Computed values

[r²SCAN+U] β-iron(II) molybdate: volume = 13.8 Å^3/atom
[r2SCAN meta-GGA] cadmium sulfite (space group P21/c): volume = 13.9 Å^3/atom